Q: What does transition-state theory on optB88-vdW//r²SCAN+rVV10 (no better than guessing on published processes) give for the initial uptake of bis(ethylbenzene)molybdenum after the inhibitor butanal (100 Pa; a full layer wherever it stays) on clean Mo(110) surface versus an a-SiO2 surface with 4.1 OH groups per nm² (precursor pressure at the surface 10 Pa) (remark: r2SCAN+rVV10 missed its lab check on sticking probabilities; first steps on ideal surfaces, not a film's selectivity; one patch of a glass that a learned potential made; the limits are for a further step that takes 1 s or no time; the slab has a lower form; this approach missed its lab check on selectivity; uptake on Mo(110) may be too high; uptake on SiO2 is rough)?
A: The lower limit of log10 of the uptake rate on Mo(110) over that on SiO2 (150 °C) is -30.9, the lower limit of log10 of the uptake rate on Mo(110) over that on SiO2 (250 °C) is -24.2, the lower limit of log10 of the uptake rate on Mo(110) over that on SiO2 (350 °C) is -20.3, the upper limit of log10 of the uptake rate on Mo(110) over that on SiO2 (150 °C) is -27.7, the upper limit of log10 of the uptake rate on Mo(110) over that on SiO2 (250 °C) is -19.9 and the upper limit of log10 of the uptake rate on Mo(110) over that on SiO2 (350 °C) is -14.5.